1. Mg$_{7}$Zn (P-6m2, hexagonal), -0.5% uniaxial strain along [1-100]: PBEsol (remark: doubtful) density of electronic states g(E) within roughly 0.2 eV on either side of the Fermi level 0.331 states/eV per atom